Simulation summary

We ran rev-vdW-DF2//r²SCAN+rVV10 on the ligand transfer F* + Hacac → acac* + HF, which hands acac to a top Al atom (originally bonded to 4 F and 2 O) on a-AlOF (surface area of 1.39 nm² per cell) (remark: not checked against measurements; includes a rearrangement after desorption; one site of one small amorphous model; other bonds change too; the product has a lower form; the starting site has a lower form) and found that its desorption energy of the gaseous product is -0.38 eV.
We ran optB88-vdW on rev-vdW-DF2 geometries on an ordered monolayer of the thiol C11H24S (R-SH → RS* + ½ H2, R = undecyl) on bare Cu(111) (4.55 molecules per nm², 1 per cell) (remark: not checked against measurements; noisy by about 0.05 eV) and found that its work function of the uncoated surface is 5.09 eV.
When the gas-phase reaction GeH3(OMe) → GeH3 + OMe is calculated with CCSD(T)//PBE0-D3(BJ) (remark: not checked against measurements), the bond dissociation enthalpy at 298 K is 367.5 kJ/mol.
When a surface Co atom (bonded to H and 9 Co, and to Si of the adsorbate; 0.1 Å above the adsorbate-free surface's top heavy atom) beside reacted SiH(NMe2)3 (split into C6H18N3Si (on Co) and H (on Co)) on Co(0001) (clean surface) (adsorbed at an areal density of 1.19/nm²) is calculated with PBEsol ΔSCF on r²SCAN+rVV10 geometries (remark: its lab check passed, but had no case like this; other products may be lower; about the mean of a spin-split line), the core-level Co 2p3/2 binding-energy shift (relative to the substrate's own line) is -0.06 eV.
We ran rev-vdW-DF2 on an adlayer of HfCp on Si-terminated HfSi(210) (axes b < c < a) (in-plane cell area 1.07 nm²) (remark: not checked against measurements; lies above a mixture of thinner and denser layers in rev-vdW-DF2) and found that its mean formation energy per adsorbate (1.9 per nm², against Hf(s), CH4(g) and H2(g)) is 4.35 eV.
We ran LDA on vacancy-compensated Gd-doped ZrO2 in the antipolar Pbca structure, 6.25% Gd on cation sites, 1.56% V_O on O sites (in-plane lattice fixed to the polar phase's (001) plane at 0% biaxial strain, most stable orientation of this phase, one Zr30Gd2O63 special quasirandom structure) (remark: not checked against measurements) and found that its shortest edge of the pseudocubic cell is 5.018 Å, its middle edge of the pseudocubic cell is 5.043 Å and its longest edge of the pseudocubic cell is 5.216 Å.
We ran RPBE//r²SCAN+rVV10 on the reaction N-Si(SiCl3)Cl2* + H → N-Si(SiCl3)Cl* + HCl (ligand's removal by a hydrogen atom; following N-H* + Si2Cl6 → N-Si(SiCl3)Cl2* + HCl; the grafted Si is bonded to one NH of the surface; SiCl3 = trichlorosilyl) on NH2/NH-terminated β-Si3N4(0001) (6.0 NH2 nm⁻², 6.0 NH nm⁻²) (A = 1.50 nm² per surface cell) (remark: not checked against measurements) and found that its adsorption energy before reaction (negative if bound) is 0.11 eV, its reaction energy (from the separated reactants to the separated products) is -0.38 eV, its reaction energy (from the separated reactants to the adsorbed products, before desorption) is -0.33 eV and its desorption energy of the gaseous product is -0.06 eV.
We ran HSE06 on r²SCAN geometries on Ge (Fd-3m) with B on 1.56% of the Ge sites (6.8×10²⁰ cm⁻³) (periodic array of neutral dopants, at the undoped r2SCAN lattice, no spin-orbit coupling, conduction band edge taken at L) (remark: this method missed its lab check; the band edge that is followed isn't the host's outermost in this method) and found that its theoretical change in the band gap on doping (between the host-like band edges) is -0.051 eV.
We ran r²SCAN on the N dopant at the O site of amorphous In-Ga-O with cation ratio In:Ga = 3:1 (charge +1, as N bonded to an O, with O bonded to In at 2.09 Å, and N bonded to Ga at 1.96 Å, In at 2.12 Å, In at 2.18 Å) (remark: a learned potential made the glass) and found that its O-N bond length is 1.447 Å, its highest harmonic wavenumber of the defect's atoms, with the host held is 905 cm-1, its Bader charge of that O is -0.85 e and its Bader charge of that N is -0.88 e.
We ran LAK on r²SCAN geometries on an O atom (neighbours Zn at 1.82 Å (which has 3 O), In at 2.10 Å (5 O), In at 2.23 Å (5 O); 3.91 Å from the defect) at an O vacancy (charge 0; the missing O was bonded to 3 In and 1 Ga; nearest metals In at 2.0 Å, Ga at 2.0 Å, In at 2.2 Å, In at 2.5 Å and Zn at 3.5 Å) in amorphous InGaZnO4 with a low mass density of 4.75 g cm⁻³ (remark: such values missed their lab check; a learned potential made the glass) and found that its quadrupole coupling C_Q of ¹⁷O is 3.77 MHz and its field-gradient asymmetry η is 0.61.
When the elementary step AlH(CH3)Cl* + * → Al(CH3)Cl* + H* on θ-CuAl2(001) with Al termination is calculated with rev-vdW-DF2, the Al-H distance in the transition state (breaking bond) is 2.33 Å, the magnitude of the transition state's imaginary frequency (rigid slab) is 135 cm-1, the net Bader charge on the adsorbate in the transition state is -1.04 e and the zero-point correction to the forward barrier is -0.06 eV.
We ran ωB97M-V/SMD//B3LYP-D4 on Si-O bond breaking by H2O, with assistance from H2SO4, in the water-solvated Si(OH)3-OSiH3 cluster model of SiO2 (associative mechanism, 3 additional explicit waters, preformed etchant complex at 1 mol/L) (remark: this method missed its lab check) and found that its Gibbs energy barrier at 25 °C (largest rise from the reactants or any minimum reached first) is 72.7 kJ/mol and its log10 of the Eyring rate per bond in s⁻¹ (25 °C, 1 mol/L of preassociated etchant) is 0.1.
When the transition state of the gas-phase ligand exchange MoF6 + SiH2I2 → MoF5I + SiH2FI (singlet path) is calculated with ωB97X-D3(BJ), the magnitude of the imaginary frequency is 130 cm-1 and the total Hirshfeld charge on the first reactant's atoms is -0.11 e.
When La substituting for Zr (LaZr) in ordered Hf0.5Zr0.5O2 [Pc] (polar orthorhombic phase, Hf and Zr in alternate (001) planes, charge 0, spin 1/2, about C1 symmetry, nucleus: O with 1 O at 2.08 Å, 2 Hf at 2.19 to 2.34 Å and 2 Zr at 2.21 to 2.27 Å, 2.08 Å from the atom with the most spin) is calculated with PBEsol on HSE06 geometries (remark: a lower, rearranged state exists), the isotropic ¹⁷O hyperfine coupling a is -49.7 MHz, the axial ¹⁷O hyperfine coupling b (A∥ = a + 2b) is -56.6 MHz, the quadrupole coupling eQVzz/h of ¹⁷O is -5.32 MHz and the net spin on the atom (in its Voronoi cell) is 0.358 electrons.
We ran HSE06-D3(BJ)//r²SCAN+rVV10 on the etch reaction CoCl2(s) + 2 Hhfac(g) → Co(hfac)2(g) + 2 HCl(g) of bulk CoCl2 [R-3m] (remark: only r2SCAN+rVV10 has a lab check's verdict; another spin state is close in energy) and found that its overall reaction energy per atom removed is 1.66 eV.
When a Ga atom (bonded to 4 O; 3.60 Å from the defect) at interstitial H (charge -1; as H on metal; nearest metals In at 1.7 Å, In at 2.0 Å, Ga at 3.2 Å, Ga at 3.5 Å and In at 3.5 Å) in amorphous In-Ga oxide (In:Ga = 1:1) is calculated with HSE06 on r²SCAN geometries (remark: such values missed their lab check; a learned potential made the glass; usually not the lowest form at this charge; includes a lasting rearrangement of the glass), the quadrupole coupling C_Q of ⁷¹Ga is 21.3 MHz.
We ran r²SCAN on an O atom (neighbours In at 2.09 Å (which has 5 O), In at 2.10 Å (6 O), Zn at 2.15 Å (5 O), Zn at 2.15 Å (4 O); 2.5 Å from the defect) at interstitial H (charge -1; as H on metal; nearest metals Zn at 1.7 Å, Zn at 1.7 Å, Zn at 1.8 Å, Zn at 2.8 Å and In at 3.2 Å) in non-crystalline In-Zn oxide of metal composition In:Zn = 1:2 (remark: such values missed their lab check; a learned potential made the glass; it may ionize in a larger cell; usually not the lowest form at this charge) and found that its quadrupole coupling C_Q of ¹⁷O is -3.68 MHz and its field-gradient asymmetry η is 0.23.
When F atom loss from gaseous SO2F2 to form SO2F is calculated with PBE0-D3(BJ)//ωB97X-D3(BJ) (remark: not checked against measurements), the bond dissociation energy at 0 K is 4.37 eV.
When defect complex of Ge_Ga and H near the interface of amorphous Al2O3 on amorphous InGa3Zn2O8 (distance from interface 1 into the amorphous InGa3Zn2O8: 2.1 Å) is calculated with HSE06 (remark: one site in one model; a metastable level; the glass itself may hold the carrier; includes a wider rearrangement of the stack; this method missed its lab check), the transition level above valence band of amorphous InGa3Zn2O8 (+1/0) is 2.14 eV.
When gaseous SF4 (name: sulfur tetrafluoride) is calculated with ωB97M-V//ωB97X-D3(BJ), the S 3p share of the extra electron's orbital in the relaxed anion is 48 %, the F 2p share of the extra electron's orbital in the relaxed anion is 42 %, the S 3s share of the extra electron's orbital in the relaxed anion is 7 % and the root-mean-square radius of the extra electron's orbital in the relaxed anion is 1.5 Å.
When Hf(MeCp)2Me(OMe) adsorbed on bare Cu2O(111) (coverage 0.81 per nm², reacted: split into HfC13H17O (on O) and CH3 (on Cu), 1 Hf-C bond opened) is calculated with r²SCAN+rVV10 (remark: not checked against measurements; other products may be lower), the reactive adsorption energy from the gas (negative if exothermic) is -2.80 eV.
When an orthorhombic (Pca2_1) Hf0.5Zr0.5O2(001) ferroelectric capacitor with W(110) electrodes at zero bias (8 cation planes thick, ordered alloy, bcc W strained to fit the film, abrupt single-domain model, polarization counted from cubic fluorite, with Nb in place of all the outermost cations and 1/2 O added for each outermost cation at its top interface, polarized away from the top interface) is calculated with LDA on r²SCAN+rVV10 geometries (remark: the same calculation in HSE06 missed its lab check), the electron barrier (interface that the polarization points away from) is 1.45 eV, the electron barrier (interface that the polarization points toward) is 1.57 eV, the hole barrier (interface that the polarization points away from) is 2.56 eV and the hole barrier (interface that the polarization points toward) is 2.44 eV.
When N on O's site with added F near the interface of amorphous Al2O3 on amorphous InGaZnO4 (6.5 Å into the amorphous InGaZnO4 from interface 1) is calculated with r²SCAN (remark: one site in one model; one charge is only metastable; the glass itself may hold the carrier; includes a wider rearrangement of the stack; the same calculation in HSE06 missed its lab check), the transition level above valence band of amorphous InGaZnO4 (0/-1) is 1.74 eV.
When NiAl(100)-Al surface carrying an atomic H adlayer (in-plane cell area 1.0 nm²) is calculated with r²SCAN+rVV10//rev-vdW-DF2 (remark: not checked against measurements), the mean formation energy per adsorbate (1.0 per nm², against H2(g)) is -0.58 eV, the mean formation energy per adsorbate (4.0 per nm², against H2(g)) is -0.52 eV, the mean formation energy per adsorbate (6.0 per nm², against H2(g)) is -0.48 eV, the mean formation energy per adsorbate (8.0 per nm², against H2(g)) is -0.44 eV, the mean formation energy per adsorbate (10.0 per nm², against H2(g)) is -0.39 eV and the mean formation energy per adsorbate (12.1 per nm², against H2(g)) is -0.34 eV.
When the transition state for diffusion of O into the Ni/Si-terminated NiSi(111) surface (axes b < a < c, the most weakly bound atom of an adsorbed layer of 5.2 O atoms/nm² (4 per cell), with the others left on the surface, between its most stable site on the surface and that up to 2.15 Å deep) is calculated with rev-vdW-DF2 (remark: the layer reconstructs the surface, and other reconstructions may be lower; the saddle leads to a state with a displaced host atom), the largest displacement of a host atom (in the cell, from all its O atoms together) is 2.46 Å and the strain energy of the host lattice (in the cell, from all its O atoms together) is 3.32 eV.
We ran harmonic transition-state theory on rev-vdW-DF2 on CH2C* dissociation into CH2* and C* on the Si-terminated TaSi2(10-12) surface (remark: this method missed its lab check on barriers; the surface itself rearranges) and found that its log10 of the backward rate constant in s⁻¹ (300 °C, per site at unit coverages) is 8.1.
When a surface Ir atom (bonded to H and 9 Ir, and to As of the adsorbate; 0.1 Å above the adsorbate-free surface's top heavy atom; one of 2 alike) beside reacted AsH3 (split into As (on Ir) and 3 × H (on Ir)) on Ir(111) (clean surface) (adsorbed at an areal density of 0.98/nm²) is calculated with PBEsol ΔSCF on r²SCAN+rVV10 geometries (remark: its lab check passed, but had no case like this; other products may be lower), the core-level Ir 4f7/2 binding energy (from the Fermi level, calibrated to one measured line) is 60.50 eV and the core-level Ir 4f7/2 binding-energy shift (relative to the substrate's own line) is -0.31 eV.
We ran ωB97X-D3(BJ) on gaseous Te(NMe2)⁻ (singlet, anion of: (dimethylamido)tellurium) and found that its Te-N distance is 2.096 Å.
We ran HSE06 on r²SCAN geometries on P on Ge's site at the perfect screw dislocation in germanium [Fd-3m] (Burgers vector 1/2⟨110⟩, line along ⟨110⟩, core structure: glide set, reconstructed with a double period, one defect per 16.1 Å of line) (remark: not checked against measurements; an electronic state is unsure) and found that its most stable charge state (at the core, Fermi level 48% of the way up the gap) is 1 e and its most stable charge state (in the bulk, Fermi level 48% of the way up the gap) is 1 e.
We ran r²SCAN on a Si–O defect pair (Si_In–O_i) in bixbyite diindium trioxide (lowest formation energy configuration for each q) (remark: not checked against measurements) and found that its relaxation volume (charge +1, Fermi level at the valence band top) is -3.9 Å³, its relaxation volume (charge +1, Fermi level at the conduction band bottom) is 1.5 Å³, its slope of the formation energy with tensile biaxial strain in the (001) plane (charge +1, Fermi level at the valence band top, minimum over orientations) is 15 meV/%, its slope of the formation energy with tensile biaxial strain in the (001) plane (charge +1, Fermi level at the valence band top, maximum over orientations) is 79 meV/%, its slope of the formation energy with tensile strain under uniaxial stress along [110] (charge +1, Fermi level at the valence band top, minimum over orientations) is -39 meV/% and its slope of the formation energy with tensile strain under uniaxial stress along [110] (charge +1, Fermi level at the valence band top, maximum over orientations) is 58 meV/%.
We ran rev-vdW-DF2//r²SCAN+rVV10 on the ligand transfer O* + NbF5 → O-NbF4* + F*, which hands F to a top Hf atom (originally bonded to 5 O) on clean amorphous HfO2 surface (surface area of 1.19 nm² per cell) (remark: not checked against measurements; a higher saddle may lie on the way; a ligand has nearly transferred in the adsorbed state; one patch of a glass that a learned potential made) and found that its activation barrier (from the adsorbed state) is 0.30 eV.
We ran LAK on r²SCAN geometries on an O atom (neighbours Ga at 1.84 Å (which has 4 O), Zn at 1.92 Å (2 O), Zn at 2.08 Å (5 O), Zn at 2.18 Å (4 O); 3.16 Å from the defect) at an O vacancy holding two H (charge 0; as two H on metals; the missing O was bonded to 1 In and 2 Zn; nearest metals Zn at 2.2 Å, In at 2.2 Å, Zn at 2.4 Å, In at 2.9 Å and Zn at 3.2 Å) in amorphous In-Ga-Zn oxide (In:Ga:Zn = 2:1:3) (remark: such values missed their lab check; a learned potential made the glass) and found that its quadrupole coupling C_Q of ¹⁷O is 3.21 MHz and its field-gradient asymmetry η is 0.24.